Simulation summary

formula & space group & theory & remark & ω$_{max}$(Γ) [cm^-1] \\
\hline
Sr$_2$Cu$_2$SiGe$_5$ & Amm2 & MACE-MPA-0 (machine-learned potential) & without LO-TO splitting & 272 \\